Simulation summary

When atomic oxygen adsorbed on the (110) surface of cubic ruthenium monoaluminide in Pm-3m, no. 221 ((5 4 -1) vicinal without reconstruction, 10.9 Å wide terraces separated by steps running along [1-11], O–O spacing 10.3 Å parallel to the steps) is calculated with DFT (PBEsol) (remark: the same calculation in r2SCAN+rVV10 missed its lab check), the step-edge binding energy Eb (most favourable terrace site to most favourable step site, positive for attraction to the step) is 0.07 eV, the change in step energy per unit length on moving O from the terrace to the step is -6 meV/Å, the log10 of the step-to-terrace site occupancy ratio (most stable site of each, dilute Boltzmann estimate at 25 °C) is 1.1, the log10 of the step-to-terrace site occupancy ratio (most stable site of each, dilute Boltzmann estimate at 200 °C) is 0.7 and the log10 of the step-to-terrace site occupancy ratio (most stable site of each, dilute Boltzmann estimate at 400 °C) is 0.5.
When the vapor-phase conversion of SnCl4 to Sn((CH3)3CNH)Cl3 by protonolysis with (CH3)3CNH2 (byproduct HCl) is calculated with ωB97M-V//ωB97X-D3(BJ), the ΔHr(T = 298 K) is 53.8 kJ/mol, the ΔG_rxn (100 °C, 1 bar) is 59.6 kJ/mol, the ΔG_rxn (200 °C, 1 bar) is 61.7 kJ/mol, the ΔG_rxn (300 °C, 1 bar) is 63.8 kJ/mol and the ΔG_rxn (400 °C, 1 bar) is 65.8 kJ/mol.
When the etch reaction CoO(s) + 2 HCl(g) + NH3(g) → CoCl2(NH3)(g) + H2O(g) of bulk CoO crystal in Fm-3m is calculated with rev-vdW-DF2//r²SCAN+rVV10 (remark: only r2SCAN+rVV10 has a lab check's verdict), the overall reaction energy, normalised to the number of atoms removed is -0.68 eV.
We ran HSE06 ΔSCF on r²SCAN+rVV10 geometries on a C atom (bonded to 3 H and Si, and to Al of the surface) of intact adsorbed SiMe3(NMe2) on AlN(0001) surface with three F atoms per four surface Al atoms (adsorbed at a surface density of 1.00 × 10¹⁴ per cm²) (remark: its lab check passed, but had no case like this; the slab has an unscreened polarization field; the slab's own field lowers the top's lines by roughly 0.55 eV against the substrate's; a bond of the surface opens) and found that its binding energy Eb of the carbon 1s level with respect to the vacuum level of the surface without adsorbates (calibrated to one measured line) is 290.44 eV.
We ran r2SCAN meta-GGA on a Ga atom (bonded to 4 O; 3.87 Å from the defect) at interstitial H (charge +1; as a hydroxyl; nearest metals Ga at 2.3 Å, Ga at 2.5 Å, In at 2.5 Å, Ga at 2.6 Å and Ga at 3.0 Å) in amorphous ternary oxide containing indium and gallium in a mole ratio of 1 to 5 (remark: not checked against measurements; a learned potential made the glass; without the cell's charged background, about 0.2 eV higher per unit of positive charge; with the core hole its sign may differ) and found that its Ga 1s BE shift (initial state only) vs. mean Ga BE of the defect-free film is -0.16 eV and its initial-state Ga 1s core-level shift (CLS) from the same atom's binding energy in the pristine structure is 0.06 eV.
We ran harmonic transition-state theory on optB88-vdW//rev-vdW-DF2 on the reaction Ru(CH2CHCHCH2)(PhEt)* → Ru(cyclo[C(CHCH3)CHCHCHCHCH])(CH2CHCHCH2)* + H* on Ru(0001) precovered with 7.5 CO per nm² (1.59 nm² cell, PhEt: ethylbenzene) (remark: the same calculation in rev-vdW-DF2 missed its lab check on clean surfaces' barriers; may be too fast, as any rise to the separated fragments isn't counted) and found that its log10(reaction probability per collision from the gas) at 300 °C, site blocking by the layer ignored is 0.0.
We ran r2SCAN meta-GGA on a Ga atom (bonded to 4 O; 3.12 Å from the defect) at interstitial H (charge -1; as a hydroxyl; nearest metals Zn at 2.4 Å, Zn at 2.4 Å, Zn at 2.5 Å, Ga at 2.6 Å and Zn at 2.8 Å) in amorphous ternary oxide containing gallium and zinc in a mole ratio of 1 to 5 (remark: not checked against measurements; a learned potential made the glass; metals trap two of the electrons, and in HSE06 such forms are almost never as stable as charge +1; without the cell's charged background, about 0.2 eV higher per unit of positive charge; with the core hole its sign may differ) and found that its Ga 1s BE shift (initial state only) vs. mean Ga BE of the defect-free film is -0.07 eV and its initial-state Ga 1s core-level shift (CLS) from the same atom's binding energy in the pristine structure is 0.15 eV.
We ran PBEsol ΔSCF on r²SCAN geometries on the Ba_Hf-S_O associate in baddeleyite-type hafnium dioxide (charge -2, on the O site with 3 Hf at 2.04 to 2.14 Å, atom: Hf with 6 O at 2.02 to 2.25 Å and 1 S at 2.44 Å, 2.4 Å from the defect) (remark: such values missed their lab check, which had only other elements; the frozen core may make Hf's shifts 10 to 20% too large) and found that its Hf 4f core-level shift relative to the perfect crystal is -0.69 eV.
We ran HSE06 hybrid DFT on C on Si's site next to interstitial H in α-quartz SiO2 in P3221 (net spin 1 μB at charge 0 and 0 μB at charge -1, in a metastable form at charge 0) (remark: one charge is never the lowest (negative U)) and found that its generalized coordinate change ΔQ, charge states 0/-1 is 2.40 amu^½ Å and its maximum atomic displacement between charge states 0 and -1 is 0.51 angstrom.
We ran PBEsol ΔSCF on HSE06 geometries on an Al atom (bonded to 3 O at 1.84 to 1.85 Å; 1.8 Å from the defect's centre; at the interface) at an O vacancy (charge 0; 0.5 Å into the amorphous HfO2 from the interface) in a stack of all-amorphous HfO2-on-Al2O3 stack (remark: atoms' shifts narrowly missed their lab check; one small model of the interface; the frozen core made Al's shifts 12% off in test molecules) and found that its XPS binding-energy shift of Al 2p from the same atom's defect-free value is -1.15 eV, its initial-state part of the defect-induced Al 2p BE shift (same atom, with vs. without the defect) is -0.52 eV and its core-hole screening contribution to the Al 2p shift with respect to the same atom in the absence of the defect is -0.63 eV.
We ran LAK on r²SCAN geometries on an H atom (neighbours Zn at 1.66 Å (which has 3 O), Zn at 1.71 Å (3 O); nearest O at 2.68 and 2.96 Å) at an O vacancy holding one H (charge +1; as H on metal; the missing O was bonded to 4 Zn; nearest metals Zn at 1.7 Å, Zn at 1.9 Å, Zn at 2.1 Å, Zn at 2.4 Å and Zn at 3.4 Å) in amorphous ternary oxide containing gallium and zinc in a mole ratio of 1 to 2 (remark: such values missed their lab check, which had only other elements; a learned potential made the glass) and found that its ²H quadrupole coupling constant C_Q is 0.053 MHz and its η (EFG) is 0.70.
We ran r²SCAN+rVV10 on a bilayer of WSiGeN4 (N-Ge-N-W-N-Si-N from the bottom) on MoSi2N4 in AbBcBbA AbBcBbA stacking (stacking listed bottom to top, anions in uppercase, layers strained to a common in-plane lattice constant) (remark: not checked against measurements) and found that its energy relative to AbBcBbA BcCaCcB stacking is 70.39 meV per unit cell, its vdW gap d_vdW (atomic plane to atomic plane) is 3.452 angstrom and its electrostatic potential jump from the vacuum below to the vacuum above is 548.7 mV.
We ran ωB97M-V/C-PCM//B3LYP-D4 on the combined attack of H3PO4 and H3O⁺ on a SiF3-OSi(OH)3 cluster representing SiO2 with Si–O bond rupture in aqueous medium (with 3 extra water molecules treated explicitly, 1 mol L⁻¹ preassembled etchant, via an associative pathway) (remark: this method missed its lab check; in ωB97M-V/SMD it lies below a neighboring minimum, so is no barrier from that side; a structure keeps a stray imaginary mode; the vibrations don't confirm a saddle) and found that its relative Gibbs energy of the third transition state (hydrogen transfer, 25 °C, separated reactants = 0) is 56.4 kJ/mol.
We ran harmonic transition-state theory on r²SCAN+rVV10//rev-vdW-DF2 on the reaction HCHO* → HCO* + H* on Ir(111) precovered with 3.1 acac per nm² (1.61 nm² cell, acac: acetylacetonate) (remark: the same calculation in rev-vdW-DF2 missed its lab check on clean surfaces' barriers; the layer rearranges into a lower form than its reference; the layer has a lower arrangement that the search missed; the layer rearranges into a higher form than its reference, and a lower one may exist; the search may have missed a lower arrangement of the layer; the saddle is mainly another motion than the bond's breaking) and found that its log10 kb (s⁻¹ per site, unit coverages) at 300 °C is 7.3.
When an O atom (bonded to 1 H at 1.02 Å, 1 Si at 1.75 Å and 1 Al at 1.85 Å; bonded to the added H; 0.5 Å into the amorphous SiO2 from the interface) at interstitial H (charge +1; 0.1 Å into the amorphous Al2O3 from the interface) in a stack of amorphous Al2O3 on amorphous SiO2 is calculated with HSE06 ΔSCF (remark: atoms' shifts narrowly missed their lab check; one small model of the interface; includes a wider rearrangement of the stack; includes this model's interface dipole), the O 1s chemical shift from the average binding energy in the bulk-like region of the amorphous Al2O3 in the absence of the defect is 2.60 eV.
We ran r²SCAN+rVV10 on a shorted MFM stack of NiSi2(110)/o-HfO2(001) (Pca21)/NiSi2(110) (8 cation planes thick, fluorite-type NiSi2 strained to fit the film, abrupt single-domain model, polarization counted from cubic fluorite, polarized from bottom to top, with one O moved from the film's outermost layer into the electrode at the bottom interface, one per 79 Å², neutral cell) (remark: this method missed its lab check) and found that its energy cost of moving the O atom from the film into the electrode is 2.71 eV.
We ran RPBE//r²SCAN+rVV10 on the ligand transfer F* + SiCl2(CH3)2 → Cl* + SiFCl(CH3)2, which hands Cl to a top Hf atom (originally bonded to 6 F) on amorphous-state HfOF2 (cell area 1.39 nm²) (remark: not checked against measurements; one site of one small amorphous model) and found that its pre-reaction adsorption energy, negative for a bound state is 0.13 eV, its net reaction energy including product desorption, relative to the separated reactants is -0.11 eV, its energy of the adsorbed products relative to the separated reactants, before desorption is 0.31 eV and its desorption energy of the volatile product is -0.42 eV.
We ran r²SCAN molecular dynamics on one impact of a neutral 50 eV Ar atom on F- and NH-containing amorphous Si3N4 after atomic rearrangement (incident at 75° from the normal, on a line that passes 0.80 Å from H 0.7 Å above the top and 1.53 Å from N at the top, slab at 0 K, depths below the host's highest atom, negative above it) (remark: one trajectory, not a mean; a learned potential made the glass) and found that its ΔE_pot at 118.4 fs is 9.55 eV and its ΔE_pot at 279.3 fs is 8.76 eV.
We ran optB86b-vdW on r²SCAN geometries on a Hf_Ni center in orthorhombic dinickel silicide in Pnma, no. 62 (lowest-energy inequivalent site) (remark: not checked against measurements) and found that its heat of solution of hafnium (references: bulk Hf and bulk Ni) is 0.79 eV.
When a Zn atom (bonded to 5 O; 3.71 Å from the defect) at interstitial H (charge +1; as a hydroxyl; nearest metals Zn at 2.3 Å, Zn at 2.5 Å, In at 2.7 Å, In at 2.7 Å and In at 2.7 Å) in amorphous ternary oxide containing indium and zinc in a mole ratio of 1 to 2 is calculated with r2SCAN meta-GGA (remark: such values missed their lab check; a learned potential made the glass), the ⁶⁷Zn quadrupolar coupling constant C_Q is -15.5 MHz and the η (EFG) is 0.04.
When a single Al adatom on monolayer h-BN is calculated with transition-state theory on rev-vdW-DF2 with r²SCAN+rVV10's prefactor (remark: the same calculation in r2SCAN+rVV10 missed its lab check on barriers; only a scale, as the barrier is under 3 kT), the single-path hopping rate in the most favorable direction at 25 °C is 3.8e+11 s⁻¹, the single-path hopping rate in the most favorable direction at 100 °C is 4.8e+11 s⁻¹, the single-path hopping rate in the most favorable direction at 250 °C is 6.3e+11 s⁻¹ and the single-path hopping rate in the most favorable direction at 400 °C is 7.4e+11 s⁻¹.
When gaseous AsH(NiPr2) (name: (diisopropylamido)hydridoarsenic) is calculated with ωB97M-V//ωB97X-D3(BJ) (remark: not checked against measurements), the adiabatic electron affinity EA_ad is 0.88 eV.
We ran harmonic transition-state theory on rev-vdW-DF2 on the reaction NiCp(NO)* → Ni(cyclo[CCHCHCHCH])(NO)* + H* on Ni/Si-terminated NiSi(010) (axes b < a < c) (remark: this method missed its lab check on barriers) and found that its log10 k_fwd (s⁻¹) at 200 °C is -0.3, its log10 k_fwd (s⁻¹) at 300 °C is 1.9, its log10 k_fwd (s⁻¹) at 400 °C is 3.5 and its reactive sticking coefficient at 300 °C (log10) is 0.0.
When an O atom (neighbours Zn at 2.02 Å (which has 5 O), In at 2.11 Å (5 O), In at 2.19 Å (5 O), In at 2.21 Å (5 O); 2.55 Å from the defect) at an O vacancy holding two H (charge 0; as two H on metals; the missing O was bonded to 4 In; nearest metals In at 2.1 Å, In at 2.2 Å, In at 2.5 Å, In at 2.5 Å and Ga at 3.6 Å) in amorphous InGaZnO_x (In/Ga/Zn molar ratio 3/1/2) is calculated with HSE06 ΔSCF on r²SCAN geometries (remark: not checked against measurements; a learned potential made the glass), the O 1s core-level binding energy shift relative to the O average in the defect-free film is 0.16 eV.